Calculated properties

When Sr3W2O9 [C2/c, no. 15] is calculated with r2SCAN shifted to the HSE06 gap, the direct-transition absorption onset at α = 1 × 10⁴ cm⁻¹ is 4.53 eV, the calculated E_onset − Eg is 0.21 eV, the direct-transition absorption onset at α = 10 × 10⁴ cm⁻¹ is 5.03 eV, the optical absorption coefficient for vertical transitions at a wavelength of 589 nm is 0.00 per μm and the ideal solar conversion efficiency of a 0.5 micron thick PV cell without phonon-assisted absorption is 0.0 %.